Computed values

1. Ga2RuO6 (C2/m): r2SCAN heat of formation -1.29 eV/atom
2. Ta$_6$Co$_7$ (R$\bar{3}$m): r2SCAN V/N 13.5 Å³/atom
3. MnHfN$_2$ (P3m1): r2SCAN+U maximum on-site magnetic moment 3.84 μ_B, magnetization 0.00 T, E(lowest non-FM order) − E(FM) -212 meV per magnetic atom
4. KCuMnS2 (I-4m2): r2SCAN elastic shear modulus 20 GPa, E-modulus 51 GPa
5. Be23Si5N22 (Pm): derived from r2SCAN and from diffusion Monte Carlo on cohesion (with LDA's fixed nodes) cohesive energy density (CED) from diffusion quantum Monte Carlo 0.728 eV/Å³
6. TaVB$_2$C (P3m1): r2SCAN heat of formation -0.65 eV/atom
7. WZn3As4 (P-1): r2SCAN+rVV10 heat of formation -0.07 eV/atom
8. Sr$_3$YFe$_4$Sn$_{12}$ (Pm$\bar{3}$n): r2SCAN net magnetic moment μ 0.00 μB/atom
9. Co$_5$Al$_2$Te$_3$ (P6$_3$mc): r2SCAN+rVV10 (remark: the magnetic order is undecided) net magnetic moment μ 0.38 μB/atom
10. AgZnAlO$_3$ (R3m): r2SCAN density 6.08 g/cc, E$_{compound}$ − E$_{competing}$ phases 61 meV/atom, E$_{coh}$ per atom 4.68 eV/atom
11. Cu$_2$PtZrO$_5$ (Pnma): r2SCAN heat of formation -1.58 eV/atom
12. BaGa$_2$TiO$_6$ (P3m1): r2SCAN net magnetic moment μ 0.00 μB/atom
13. Ga$_2$Ge$_2$Te (I4$_1$/amd): r2SCAN elastic shear modulus 36 GPa, E-modulus 88 GPa
14. Mg$_2$Ti(CN$_2$)N$_2$ (C2/m): r2SCAN+rVV10 density 3.43 g/cc, E$_{compound}$ − E$_{competing}$ phases 30 meV/atom, E$_{coh}$ per atom 5.61 eV/atom
15. Pt$_3$C (Pnma): r2SCAN net magnetic moment μ 0.00 μB/atom
16. Cm$_4$CN (P4$_1$22): r2SCAN+rVV10 maximum on-site magnetic moment 6.67 μ_B, magnetization 2.68 T, modulus of the electron spin polarization P(E$_F$) 32 %, E(lowest non-FM order) − E(FM) 85 meV per magnetic atom